First-principles data

formula, symmetry, system, theory, result
niobium(III) nitride (NbN), P-62m, "Ta at the Nb position (3-fold site), sublattice concentration 1/18", r2SCAN meta-GGA, D(E) averaged from about 0.4 eV below to about 0.4 eV above E_F 0.136 states/eV per atom
UReB4, Cmmm, -, r2SCAN meta-GGA, D(E) averaged from about 0.4 eV below to about 0.4 eV above E_F 0.633 states/eV per atom
AlB2-type CrB2, P6/mmm, "Al substituting for Cr, 12.5% Al", optPBE-vdW, D(E) averaged from about 0.4 eV below to about 0.4 eV above E_F 0.578 states/eV per atom; spin polarization P close to the Fermi level 37.77 %; total spin magnetic moment of the cell 8.799 μB; maximum atom-resolved spin moment 1.481 μB
BaCo2S3, Cmcm, "N at the S position (4-fold site), sublattice concentration 1/12", r2SCAN meta-GGA, D(E) averaged from about 0.4 eV below to about 0.4 eV above E_F 0.420 states/eV per atom; spin polarization P close to the Fermi level -27.68 %; total spin magnetic moment of the cell 18.45 μB; maximum atom-resolved spin moment 2.188 μB